| Compound | Symmetry | Case | Method | Remark | Formation energy [eV] |
|---|---|---|---|---|---|
| AlCu2GaO4 | P-3m1 | neutral Ga vacancy, 32-atom cell, from the pure elements | MACE-MPA-0 (machine-learned potential) | - | 6.06 |
| PbMgSeTe | R3m | neutral Te vacancy, 28-atom cell, from the pure elements | PBE | - | 1.81 |
| trigonal CdHg2SeTe2 | #156 | neutral missing Hg atom (next to 1 Se and 3 Te), 24-atom supercell, referenced to the pure elements | PBEsol | - | 1.63 |
| orthorhombic I2SSb2Se | #31 | neutral missing Sb atom (5-fold site), 24-atom supercell, referenced to the pure elements | LDA | doubtful: it includes the strain energy of another functional's geometry | 2.72 |
| Ruddlesden–Popper Ir2O7Sr3 | #68 | neutral interstitial H atom, 48-atom supercell, referenced to the pure elements | r2SCAN | - | 0.19 |
| monoclinic C2Hf4N3Ti | #8 | neutral Ti antisite on the Hf site (site 3 of 4), 30-atom supercell, referenced to the pure elements | PBE | doubtful: it includes the strain energy of another functional's geometry | 0.33 |
| In5GaSe6 | - | neutral In vacancy (site 4 of 5) in a sheet, 36-atom cell, from the pure elements | PBEsol | - | 2.34 |
| HfSTe | P-6m2 | neutral Te vacancy, 24-atom cell, from the pure elements | MACE-MPA-0 (machine-learned potential) | doubtful: it includes the strain energy of another functional's geometry | 2.07 |
| rhombohedral CNNbZr | #160 | neutral missing Nb atom, 28-atom supercell, referenced to the pure elements | PET-OMat-S (machine-learned potential) | - | 3.34 |
| monoclinic ordered Sc0.5In0.25Al0.25N | #10 | neutral missing In atom, 32-atom supercell, referenced to the pure elements | PET-OMat-S+D3(BJ) (machine-learned potential) | - | 4.70 |
| SnGeSi10 | Cm | neutral Si vacancy (site 2 of 6), 36-atom cell, from the pure elements | r2SCAN | doubtful | 2.50 |
| ZnO | P42/mnm | neutral O interstitial, under +3% of biaxial strain in the (001) plane, 32-atom cell, O-rich | BLYP+D3(BJ) | doubtful: it includes the strain energy of another functional's geometry | 0.91 |
| tetragonal CrN | #139 | neutral missing Cr atom, Cr-rich limit, 32-atom supercell | AM05 | doubtful: it includes the strain energy of another functional's geometry | 1.71 |
| wurtzite CdTe | P63mc | neutral Te vacancy, 36-atom cell, Cd-rich | PBE | - | 1.76 |
| AgCuAl2 | P2/m | neutral Ag vacancy, 32-atom cell, from the pure elements | PBEsol | doubtful: it includes the strain energy of another functional's geometry | 0.87 |
| hexagonal BiO2SSc | #187 | neutral missing Sc atom, 30-atom supercell, referenced to the pure elements | LAK | doubtful: it includes the strain energy of another functional's geometry | 10.56 |